Calculated properties

Task: estimate the PBEsol result for antimony on the hafnium site in MgV2HfO6 (space group No. 146) (1 of 4 replaced) (remark: doubtful: the cell isn't fully relaxed).
Answer: net μ_spin per cell 16.86 Bohr magnetons and max. atomic spin moment ms 1.688 Bohr magnetons